Formula	Case	Method	Remark	C_Q (e²qQ/h) of ⁷¹Ga [MHz]
amorphous oxide of Ga and Zn in the atomic ratio 5:1	Ga atom (bonded to 4 O at 1.81 to 1.93 Å), defect-free, quenched sample 3	HSE06 on r²SCAN geometries	such values missed their lab check; a learned potential made the glass; the sign means little, as η is near 1	20.9